| crystal | space group | system | observed | theory | ΔHf [eV atom⁻¹] |
|---|---|---|---|---|---|
| stannite Cu2CdGeSe4 | I-42m | NM calculation | - | r2SCAN+rVV10 | -0.40 |
| YFeW2O8 | P-1 | - | - | r2SCAN+U | -2.51 |
| K2Zn5As4 | Cmcm | - | - | r²SCAN | -0.45 |
| PtTe2 | P-3m1 | - | formation enthalpy -14 kcal/mol (298 K) | r²SCAN | -0.43 |
| 4Hc-TaSe2 | P6_3mc | - | - | r2SCAN+rVV10 | -0.94 |
| CeCuAsN | P4/nmm | - | - | r²SCAN | -1.03 |
| Sc3ZrO | Cm | - | - | GGA-PBEsol | -1.22 |
| AgB26N27 | Cm | - | - | r2SCAN+rVV10 | -1.24 |